| Crystal | Space group | Case | Theory | Remark | Result |
|---|---|---|---|---|---|
| hexagonal W₄GaAlC₂ | P6̄m2, No. 187 | +1% strain along the [0001] axis, no transverse cell relaxation | SCAN | - | density of states within about 0.2 eV of the Fermi level 0.537 states/eV per atom |
| orthorhombic KSrVO₄ | Pnma, No. 62 | +3% (100) biaxial strain | PBEsol | doubtful | mean electron effective mass 4.75 electron masses |
| hexagonal ordered W₀.₅Mo₀.₅Se₂ | P6̄m2, No. 187 | -0.8% (0001) biaxial strain | LDA | - | volume 19.2 Å³ per atom |
| tetragonal Li₃La | P4/mmm, No. 123 | - | r2SCAN | - | volume 27.8 Å³ per atom |